Computed values

MoTeSe (space group R3m), +3% biaxial strain in the (0001) plane; HSE; calculated energy band gap: 0.8 eV
4H hexagonal metallic silver, started as P63/mmc; DFT-LDA (remark: doubtful: it includes the strain energy of another functional's geometry); structural energy difference ΔE relative to the fcc phase: 3.36 meV atom⁻¹